α-In2Se3-type AlGaSSe2 monolayer, atomic planes Se/Al/S/Ga/Se from bottom to top (the polar form is the one with its fourfold metal below, in the reversed form with its fourfold metal above, on the polar form's lattice) was studied in DFT (r2SCAN) (remark: not checked against measurements; the polar form is unstable), where its energy relative to the polar form equals -303.40 meV per 5-atom cell and its step in the planar-averaged electrostatic potential, upper vacuum minus lower equals 1.940 V.
Yttrium on the zirconium site in monoclinic zirconia in P21/c (charge +1, spin 1, about C1 symmetry, nucleus: Zr with 7 O at 2.09 to 2.17 Å, 2.17 Å from the atom with the most spin) was studied in hybrid DFT (HSE06) (remark: a lower, rearranged state exists; the isotropic part is numerically unsure by about 3 MHz; the isotropic part lacks core polarization), where its ⁹¹Zr hyperfine interaction tensor eigenvalue closest to zero equals 12.5 MHz, its ⁹¹Zr hyperfine interaction tensor eigenvalue of second-largest magnitude equals 12.8 MHz and its ⁹¹Zr principal hyperfine coupling constant of largest magnitude equals 13.3 MHz.